Computed values

r²SCAN+rVV10 run on YGeTe4 (Cmc21) finished: mean Y Bader volume = 15.9 Å3, mean Ge Bader volume = 22.0 Å3, mean Te Bader volume = 38.2 Å3